Simulation summary

- rock-salt MgS [Fm-3m], (001) surface, 12.9 Å film: DFT (PBE) (remark: doubtful: it includes the strain energy of another functional's geometry) surface energy 0.38 J/m2
- anatase-type O$_2$Sn [I4$_1$/amd], (1 0 0) surface, thickness t = 6.0 Å: HSE06@PBE calculated band gap 2.95 eV [measured: O2Sn (P42/mnm): band gap 3.6 eV (n-type)]
- MgCdZn2S4 [P3m1], (11-20) surface, 3.9 Å film: HSE06@PBE calculated smallest direct gap 3.986 eV
- HfS$_4$Sn [P$\bar{3}$m1], vanadium on the tin site, 1 out of 4: PBE+D3(BJ) lattice constant a 3.608 Å, lattice constant c 11.43 Å, mean distance from the doped site to its 6 nearest neighbours 2.411 Å, change in volume per atom -2.995 %